Ge (Fd-3m), C on Ge's site at the Lomer edge dislocation, Burgers vector 1/2⟨110⟩, line along ⟨110⟩, glide plane (001), core structure: 5/7 ring, one defect per 16.1 Å of line by HSE06 on r²SCAN geometries (remark: the same calculation in r2SCAN missed its lab check in Si; an electronic state is unsure; the crystal between the cell's cores is strongly sheared) => dislocation binding energy of the defect with charge 0, positive if attractive 1.65 eV
SiC (#216), V_C at the Si core of the 30° Shockley partial dislocation, Burgers vector 1/6⟨112⟩, line along ⟨110⟩, glide plane (111), core structure: glide set, with its core atoms paired along the line, one defect per 12.3 Å of line by r2SCAN meta-GGA (remark: this method missed its lab check in Si) => E_b to the dislocation (E_b > 0 attractive), E_F at midgap, q_core = +1, q_bulk = +2 1.23 eV, dislocation binding energy of the defect with charge +2, positive if attractive 1.00 eV, dislocation binding energy of the defect with charge +1, positive if attractive 1.68 eV, dislocation binding energy of the defect with charge 0, positive if attractive 2.32 eV
GaSb (#216), Zn_i at the Sb-terminated core of the 90° Shockley partial, Burgers vector 1/6⟨112⟩, line along ⟨110⟩, glide plane (111), core structure: glide set, with the double-period reconstruction, one defect per 17.3 Å of line by r2SCAN meta-GGA (remark: this method missed its lab check in Si; the core shifts or is rebuilt, so it depends on the defects' spacing; includes the potential of a charged line, which depends on the cell) => E_b to the dislocation (E_b > 0 attractive), E_F − E_VBM = 0.07 eV 0.93 eV, E_b to the dislocation (E_b > 0 attractive), E_F − E_VBM = 0.35 eV 1.49 eV
GaAs (F-43m), Au on Ga's site at the As core of the 30° Shockley partial, Burgers vector 1/6⟨112⟩, line along ⟨110⟩, glide plane (111), core structure: glide set, with its core atoms paired along the line, one defect per 16.0 Å of line by dielectric-dependent r²SCAN hybrid on r²SCAN geometries (remark: the same calculation in r2SCAN missed its lab check in Si; includes the potential of a charged line, which depends on the cell) => dislocation binding energy of the defect with charge -1, positive if attractive 1.12 eV
Si (#227), S dopant on the Si lattice site at the Shockley partial with 90° between its line and Burgers vector, Burgers vector 1/6⟨112⟩, line along ⟨110⟩, glide plane (111), core structure: glide set, with the single-period reconstruction, one defect per 15.4 Å of line by r2SCAN meta-GGA (remark: this method missed its lab check; the clean core has a lower form, which was corrected for) => E_b to the dislocation (E_b > 0 attractive), E_F at midgap, q_core = 0, q_bulk = +1 1.47 eV, dislocation binding energy of the defect with charge +1, positive if attractive 1.26 eV, dislocation binding energy of the defect with charge 0, positive if attractive 1.66 eV
InP (#216), V_P at the In core of the 30° Shockley partial dislocation, Burgers vector 1/6⟨112⟩, line along ⟨110⟩, glide plane (111), core structure: glide set, with its core atoms paired along the line, one defect per 16.7 Å of line by r2SCAN meta-GGA (remark: this method missed its lab check in Si; the core shifts or is rebuilt, so it depends on the defects' spacing; includes the potential of a charged line, which depends on the cell) => dislocation binding energy of the defect with charge +1, positive if attractive 1.09 eV, dislocation binding energy of the defect with charge -1, positive if attractive 1.00 eV
Ta (#229), sulfur interstitial at an edge dislocation with Burgers vector b = 1/2⟨111⟩, Burgers vector 1/2⟨111⟩, line along ⟨112⟩, glide plane (110), one defect per 8.0 Å of line by r²SCAN on PBEsol geometries (remark: this method missed its lab check) => defect–dislocation binding energy, positive for attraction 1.40 eV
AlN (P63mc), Co on Al's site at the threading screw (c-type) dislocation, Burgers vector [0001], line along [0001], lowest core structure found, one defect per 10.0 Å of line by r2SCAN meta-GGA (remark: this method missed its lab check in Si) => dislocation binding energy of the defect with charge -1, positive if attractive 2.09 eV, dislocation binding energy of the defect with charge 0, positive if attractive 2.47 eV, dislocation binding energy of the defect with charge -2, positive if attractive 3.65 eV
ZnO (P63mc), Cd on Zn's site at the threading mixed (a+c) dislocation, Burgers vector 1/3⟨11-23⟩, line along [0001], glide plane (1-100), lowest core structure found, one defect per 10.4 Å of line by HSE06 on r²SCAN geometries (remark: the same calculation in r2SCAN missed its lab check in Si; may not be converged with the cell's size) => E_b to the dislocation (E_b > 0 attractive), E_F − E_VBM = 0.14 eV 0.58 eV, E_b to the dislocation (E_b > 0 attractive), E_F − E_VBM = 2.45 eV 0.58 eV